Computed values

Calculations on iron on the vanadium site (site 2 of 2) in AuC2SV4 [P-6m2, #187] (1 in 16) with r2SCAN meta-GGA yield a N(E) within ~0.4 eV of EF of 0.687 states/eV per atom.
Calculations on Nb3Ti7 [C2/m, #12] with PET-OMat-S (machine-learned potential) yield an E_form of 0.1 eV per atom.
With r2SCAN meta-GGA, we obtain for the AsSe3Ti3 (0001) surface [P63/m, #176] (7.0 Å film) a specific surface energy of 0.9 J/m².
Calculations on the CaCu4Mg2 (100) surface [I4/mmm, #139] (13.1 Å film) with r2SCAN+rVV10 yield a work function φ of 4.0 eV.
With GGA-PBEsol, we obtain for the Ag3Sc2 (110) surface [I4/mmm, #139] (7.4 Å film) a work function φ of 4.0 eV.
With PET-OMat-S (machine-learned potential), we obtain for Ag2Cl6MnPb [R-3, #148] a bulk elastic modulus of 31 GPa.
Calculations on S2SeTe2Zn5 [Cm, #8] with r2SCAN+rVV10 (remark: doubtful) yield a directionally averaged hole effective mass (harmonic mean) of 0.301 m0.
With HSE06+D3(BJ), we obtain for a 2D form of Ge2Se10Sn3 [C2/m, #12] (2 layers) a calculated smallest valence-to-conduction band gap at the same k-point of 0.879 eV.
Calculations on lutetium on the tin site in SnTi2 [P63/mmc, #194] (1 in 12) with HSE06 hybrid DFT yield a substitutional energy of 2.6 eV.
Calculations on strontium on the calcium site (18-fold site) in BCaPdPt3 [P6/mmm, #191] (25% Sr) with r2SCAN meta-GGA yield a cell parameter a of 5.469 Å, a cell parameter along the c axis of 7.574 Å, a doped-site bond distance d_avg, averaged over the 18 nearest neighbours of 3.139 Å and a lattice volume change on a per-atom basis of 0.922 %.
With MS0, we obtain for the (110) surface of RbK2H2F [I4/mmm] (11.2 Å film) an E_vac − E_VBM of 4.0 eV.
Calculations on the Cu4RuY5 (101) surface [P4/mmm, #123] (10.0 Å film) with r2SCAN meta-GGA (remark: doubtful) yield a N(E) within ~0.2 eV of EF of 0.736 states/eV per atom.
Calculations on the HfO8Si2Ti (010) surface [Immm, #71] (9.4 Å film) with DFT-LDA yield a conduction band minimum below the vacuum level of 6.8 eV.
With r2SCAN meta-GGA, we obtain for the As2InPd7Sb2 (100) surface [C2/m, #12] (8.1 Å film) a N(E) within ~0.2 eV of EF of 0.366 states/eV per atom.
With r2SCAN meta-GGA, we obtain for NbO5W [C2/c, #15] a mean atomic volume of 12 Å3/atom.
Calculations on GaPt12Y3 [P4/mmm, #123] with optPBE-vdW yield a N(E) within ~0.4 eV of EF of 0.632 states/eV per atom.
Calculations on AuBrCa2O2 [R-3m, #166] with MACE-MPA-0 (machine-learned potential) yield a bulk elastic modulus of 57 GPa.
With r2SCAN+rVV10, we obtain for the (100) surface of CrRh [Cmmm] (11.4 Å film) a specific surface energy of 3.4 J/m².
Calculations on a neutral nickel vacancy defect (next to 4 Mn, 4 Ni and 4 Pt) in FeMn2Ni7Pt2 [Cmmm, #65] (24-atom cell, from the pure elements) with HSE06 hybrid DFT (remark: doubtful: it includes the strain energy of another functional's geometry) yield an E_f of 1.9 eV.
With GGA-PBEsol, we obtain for antimony on the bismuth site in BiLiO6Sc2 [R3, #146] (25% Sb) a calculated widest band gap in the vicinity of the Fermi level of 2.134 eV and a calculated energy gap between occupied and unoccupied states of 2.134 eV.
Calculations on the AuCoHf2 (100) surface [P21/m, #11] (10.0 Å film) with HISS yield a calculated E_gap of 0.0 eV.
With r2SCAN meta-GGA, we obtain for the BiOsSe (100) surface [P21/c, #14] (12.0 Å film) a specific surface energy of 1.1 J/m².
Calculations on AsNb4P3 [Pmm2, #25] with BLYP yield a calculated energy gap between occupied and unoccupied states of 0.000 eV.
With r2SCAN meta-GGA, we obtain for chlorine on the sulfur site in Hg3MgS4 [P-43m, #215] (1 in 32) a cell parameter a of 5.880 Å, a doped-site bond distance d_avg, averaged over the 4 nearest neighbours of 2.881 Å and a lattice volume change on a per-atom basis of 1.106 %.
Calculations on a 2D form of PtSe4Te [P-1, #2] (2 layers) with PET-OMat-S+D3(BJ) (machine-learned potential) yield a cleaving energy of 0.5 J/m².
With HSE06 hybrid DFT, we obtain for the Nb2PdSi2 (100) surface [P4/mbm, #127] (12.8 Å film) a N(E) within ~0.2 eV of EF of 0.436 states/eV per atom.
Experiment gives Cd0.8Zn0.2Te (alloy, F-43m) an optical gap of 1.57 eV (300 K, transmission cut-on energy, optical transmission). With HSE06 hybrid DFT, we obtain for a neutral cadmium vacancy defect (site 2 of 2) in Cd4Te5Zn [I-4m2, #119] (30-atom cell) (remark: doubtful: the moment doesn't fit the electron count, so bands are partly filled on this k-mesh) a calculated widest band gap in the vicinity of the Fermi level of 1.335 eV, a calculated energy gap between occupied and unoccupied states of 0.000 eV, a net spin magnetic moment per cell of 1.251 μB and a maximum spin magnetic moment on a single atom of 0.209 μB.
Calculations on tin on the indium site in Hg2In2Sr [I4/mmm, #139] (1 in 10) with PET-MAD-S 1.6 (machine-learned potential) yield a substitutional energy of 0.2 eV.
With r2SCAN-L, we obtain for Al2SnZr5 [Fmmm, #69] a N(E) within ~0.4 eV of EF of 1.184 states/eV per atom.
With HSE06 hybrid DFT, we obtain for the (001) surface of Pb2RuBiO6 [P21/c] (8.3 Å film) (remark: not the ground state) an average nearest-neighbor distance of 2.024 Å, a vertical distance between the film's topmost and bottommost nuclei of 7.573 Å and a closest atom–atom distance of 1.764 Å.
With GGA-PBEsol, we obtain for Hf substituting for Zr in NaZr2AsTe2 [R-3m] (1 in 8) a substitutional energy of 0.4 eV.
Calculations on neutral hydrogen in an interstitial position in N2Nb3 [R-3c, #167] (40-atom cell, Nb-rich) with optB88-vdW (remark: doubtful: it includes the strain energy of another functional's geometry) yield an E_f of 0.1 eV.